DFT results

compound	symmetry	functional	remark	result	measured
HgO₄Sm₂	#12	DFT-HSE06	4f levels left out	calculated lowest direct bandgap 3.84 eV; calculated E_g^SOC 3.74 eV	-
In₃Ti₇	#12	DFT-r2SCAN	-	volume 18.5 Å³/atom	-
Al₂₀Gd₁₁O₄₈Sc	#22	DFT-r2SCAN	-	density ρ 5.82 g/cc; decomposition energy (negative if stable) 5 meV atom⁻¹; E_coh per atom 6.72 eV atom⁻¹	-
β-trisilicon tetranitride	#176	AFQMC on cohesion (with the RPA's size correction)	-	auxiliary-field QMC cohesive energy E_coh 6.09 eV atom⁻¹; correlation fraction of the cohesive energy (E_coh^corr/E_coh) 36 %	Si3N4 (hexagonal): cohesive energy 5.93 eV per atom (atomization energy from thermochemical data at 298 K)